First-principles data

Ru2PrGe2 (I4/mmm) | r2SCAN | −ΔE for reaction with Mg(s) 0.07 eV per Mg atom | weight gain in the first step of magnesium uptake 28.6 %
InTcHf2 (P4/mmm) | r2SCAN | −ΔE for reaction with Mg(s) 0.00 eV per Mg atom | weight gain in the first step of magnesium uptake 0.0 %
Hf4N3 (R-3m) | r2SCAN | −ΔE for reaction with Mg(s) 0.00 eV per Mg atom | weight gain in the first step of magnesium uptake 0.0 %
ScSr2O3 (Immm) | r2SCAN (remark: the crystal is unstable) | −ΔE for reaction with Mg(s) 1.43 eV per Mg atom
tetragonal Ni3P | r2SCAN | −ΔE for reaction with Mg(s) 0.99 eV per Mg atom | weight gain in the first step of magnesium uptake 3.8 %
In3Rh2Hf3 (P-62m) | r2SCAN | −ΔE for reaction with Mg(s) 0.05 eV per Mg atom | weight gain in the first step of magnesium uptake 7.8 %
zinc blende InAs | r2SCAN+rVV10 | −ΔE for reaction with Mg(s) 0.82 eV per Mg atom | weight gain in the first step of magnesium uptake 19.2 %
Mn4Al11 (P-1) | r2SCAN | −ΔE for reaction with Mg(s) 0.03 eV per Mg atom | weight gain in the first step of magnesium uptake 30.6 %
CaF2-type NiSi2 | r2SCAN | −ΔE for reaction with Mg(s) 0.33 eV per Mg atom | weight gain in the first step of magnesium uptake 7.1 %
perovskite WNaO3 | r2SCAN (remark: the crystal is unstable) | −ΔE for reaction with Mg(s) 2.89 eV per Mg atom
Al5Ni2Zr (I4/mmm) | r2SCAN | −ΔE for reaction with Mg(s) 0.00 eV per Mg atom | weight gain in the first step of magnesium uptake 0.0 %
PuLiAs2 (P21/m) | r2SCAN | −ΔE for reaction with Mg(s) 1.47 eV per Mg atom | weight gain in the first step of magnesium uptake 6.1 %
Al5Ni2Y (Immm) | r2SCAN | −ΔE for reaction with Mg(s) 0.00 eV per Mg atom | weight gain in the first step of magnesium uptake 0.0 %
Ti5Si4 (Pnma) | r2SCAN | −ΔE for reaction with Mg(s) 0.00 eV per Mg atom | weight gain in the first step of magnesium uptake 0.0 %
UCuAs2 (P4/nmm) | r2SCAN (remark: the crystal is unstable) | −ΔE for reaction with Mg(s) 1.12 eV per Mg atom
AlZr3N (Cmcm) | r2SCAN | −ΔE for reaction with Mg(s) 0.00 eV per Mg atom | weight gain in the first step of magnesium uptake 0.0 %
MnN (F-43m) | r2SCAN+rVV10 (remark: the crystal is unstable) | −ΔE for reaction with Mg(s) 2.98 eV per Mg atom
TiHf2N3 (I4/mmm) | r2SCAN (remark: the crystal is unstable) | −ΔE for reaction with Mg(s) 0.73 eV per Mg atom
V5C2 (C2/c) | r2SCAN | −ΔE for reaction with Mg(s) 0.00 eV per Mg atom | weight gain in the first step of magnesium uptake 0.0 %
BaPaO3 (Pm-3m) | r2SCAN (remark: the crystal is unstable) | −ΔE for reaction with Mg(s) 0.18 eV per Mg atom
NbCuTe2 (P21/m) | r2SCAN (remark: the crystal is unstable) | −ΔE for reaction with Mg(s) 1.68 eV per Mg atom
Hf2NiAl3 (R-3m) | r2SCAN | −ΔE for reaction with Mg(s) 0.00 eV per Mg atom | weight gain in the first step of magnesium uptake 0.0 %
TiEuO3 (Pm-3m) | r2SCAN (remark: the crystal is unstable) | −ΔE for reaction with Mg(s) 0.67 eV per Mg atom
Al5Pd2Hf (I4/mmm) | r2SCAN | −ΔE for reaction with Mg(s) 0.13 eV per Mg atom | weight gain in the first step of magnesium uptake 11.5 %
zinc blende CdS | r2SCAN+rVV10 | −ΔE for reaction with Mg(s) 1.83 eV per Mg atom | weight gain in the first step of magnesium uptake 16.8 %